Crystal  Space group  System  Method  Remark  A(⁹¹Zr) principal value (smallest in magnitude) [MHz]  Intermediate-magnitude principal value of the ⁹¹Zr hyperfine tensor [MHz]  Zirconium-91 principal hyperfine coupling (largest in magnitude) [MHz]
monoclinic ZrO2  P21/c, no. 14  oxygen-site carbon next to zirconium-site strontium (C_{O}–Sr_{Zr}), charge +1, spin 1/2, on the O site with 3 Zr at a mean 2.09 Å, about C1 symmetry, nucleus: Zr with 6 O at 2.00 to 2.30 Å and 1 C at 2.43 Å, 2.43 Å from the atom with the most spin  hybrid DFT (HSE06)  this charge is never the stable one; the isotropic part is numerically unsure by about 3 MHz; the isotropic part lacks core polarization  -20.1  -20.7  -37.4
ordered Hf0.5Zr0.5O2  Pc, no. 7  hafnium-site yttrium next to a hydrogen interstitial (Y_{Hf}–H_{i}), polar orthorhombic phase, Hf and Zr in alternate (001) planes, charge +1, spin 1/2, about C1 symmetry, nucleus: Zr with 7 O at 2.09 to 2.27 Å, 2.11 Å from the atom with the most spin  hybrid DFT (HSE06)  the isotropic part is numerically unsure by about 3 MHz; the isotropic part lacks core polarization  10.3  10.5  11.5
wurtzite AlN  P63mc, no. 186  aluminum-site gallium next to aluminum-site zirconium (Ga_{Al}–Zr_{Al}), charge 0, spin 1/2, about Cs symmetry, nucleus: Zr with 5 N at 2.06 to 2.72 Å, part of the defect and with the most spin  hybrid DFT (HSE06)  hardly checked against measurements for such a metal; much of the isotropic part may be the PAW potential's error; the isotropic part is numerically unsure by about 3 MHz; the orbital term is left out, and may be large; the isotropic part lacks core polarization  60.8  76.0  123
ZrSiO4  I41/amd, no. 141  zirconium-site lanthanum next to a hydrogen interstitial (La_{Zr}–H_{i}), charge -1, spin 1/2, about C1 symmetry, nucleus: Zr with 8 O at 2.15 to 2.36 Å, with the most spin  hybrid DFT (HSE06)  hardly checked against measurements for such a metal; this charge is never the stable one; much of the isotropic part may be the PAW potential's error; the isotropic part is numerically unsure by about 3 MHz; the orbital term is left out, and may be large; the isotropic part lacks core polarization  128  140  213